DFT results

According to r2SCAN+SOC, HfPo (#194) has a density of states within about 0.4 eV of the Fermi level of 0.384 states/eV per atom.

At the DFT-LDA level, neutral Mg on the In site (Mg_In) in Mg2Ni3In (#194) (calculated in a cell of 36 atoms) shows a density of states within about 0.4 eV of the Fermi level of 0.693 states/eV per atom.

At the AM05 level, Pd3Au7 (#12) shows a density of states within about 0.4 eV of the Fermi level of 0.421 states/eV per atom.

According to r2SCAN+rVV10, PtAu4 (#87) has a density of states within about 0.4 eV of the Fermi level of 0.325 states/eV per atom.

At the HSEsol level, MgRuCoSi (F-43m) shows a density of states within about 0.4 eV of the Fermi level of 0.253 states/eV per atom.

At the GGA-PBEsol level, Zr substituting for Nb in HfNb2C3 (P-3m1) (1 in 8) shows a density of states within about 0.4 eV of the Fermi level of 0.295 states/eV per atom.

According to r2SCAN+SOC, YScNb3C4 (#8) has a density of states within about 0.4 eV of the Fermi level of 0.322 states/eV per atom.

According to r²SCAN, a Br dopant on a B site (Br_B) in YB6 (yttrium hexaboride) (#221) (1 out of 24) has a density of states within about 0.4 eV of the Fermi level of 0.097 states/eV per atom.

According to optPBE-vdW, Ba7Al13 (#164) has a density of states within about 0.4 eV of the Fermi level of 0.474 states/eV per atom.

At the DFT-LDA level, a Mo dopant on a Mn site (Mo_Mn) in YMn2Si2 (#139) (1 out of 10) shows a density of states within about 0.4 eV of the Fermi level of 0.655 states/eV per atom, a spin polarisation near the Fermi level of -2.57 %, a net spin moment of the cell of 14.87 μB and a largest spin moment on one atom of 1.794 μB.

According to DFT-LDA, a F dopant on a B site (F_B) in AlB2-type magnesium diboride (1 out of 48) has a density of states within about 0.4 eV of the Fermi level of 0.185 states/eV per atom.

At the OFR2 level, a neutral Si vacancy (8-fold site) in NbNiSi2 (P4/nmm) (32-atom cell) shows a density of states within about 0.4 eV of the Fermi level of 0.587 states/eV per atom, a spin polarisation near the Fermi level of -3.48 % and a largest spin moment on one atom of 0.337 μB.

At the GGA-PBEsol level, a Cr dopant on a Co site (Cr_Co) in Heusler TiCo2Al (#225) (1 out of 16) shows a density of states within about 0.4 eV of the Fermi level of 0.631 states/eV per atom, a spin polarisation near the Fermi level of 23.83 %, a net spin moment of the cell of 4.6 μB and a largest spin moment on one atom of 0.533 μB.

According to HSE, Y3AgIn3Ge2 (#157) has a density of states within about 0.4 eV of the Fermi level of 0.367 states/eV per atom.

According to GGA-PBEsol, a neutral Pd vacancy (V_Pd) (8-fold site) in Pd7SnSb2 (#139) (calculated in a cell of 30 atoms) has a density of states within about 0.4 eV of the Fermi level of 0.357 states/eV per atom.

At the r²SCAN level, a Pt dopant on a Pd site (Pt_Pd) (site 1 of 3) in Pd4NiCuSn2 (#47) (6.25% Pt-doped) shows a density of states within about 0.4 eV of the Fermi level of 0.379 states/eV per atom.

According to OFR2, Ru substituting for Mn in Ba2CaMnO6 (Fm-3m) (1 in 4) has a density of states within about 0.4 eV of the Fermi level of 0.650 states/eV per atom, a spin polarisation near the Fermi level of 50.24 %, a net spin moment of the cell of 5.025 μB and a largest spin moment on one atom of 1.635 μB.

According to HSE, Cu3Zn (#12) has a density of states within about 0.4 eV of the Fermi level of 0.209 states/eV per atom.

At the GGA-PBEsol level, Sr4Nb3O10 (#139) shows a density of states within about 0.4 eV of the Fermi level of 0.251 states/eV per atom.

At the r2SCAN+D3(BJ) level, Hf6In2N (#225) shows a density of states within about 0.4 eV of the Fermi level of 0.755 states/eV per atom.

At the HSE12s level, an Ag dopant on a Pt site (Ag_Pt) in NbPtSi (#62) (1 out of 8) shows a density of states within about 0.4 eV of the Fermi level of 0.407 states/eV per atom.

According to GGA-PBEsol, a neutral O vacancy (V_O) in Sc3NbO (#221) (calculated in a cell of 40 atoms) has a density of states within about 0.4 eV of the Fermi level of 1.047 states/eV per atom.

At the GGA-PBEsol level, a neutral Ag vacancy (V_Ag) (next to 11 Ag and 1 P) in Ag8P (#139) (calculated in a cell of 27 atoms) shows a density of states within about 0.4 eV of the Fermi level of 0.307 states/eV per atom.

According to r²SCAN, a Hf dopant on a Zr site (Hf_Zr) in ScZrRuFe (#216) (1 out of 8) (remark: doubtful) has a density of states within about 0.4 eV of the Fermi level of 0.802 states/eV per atom.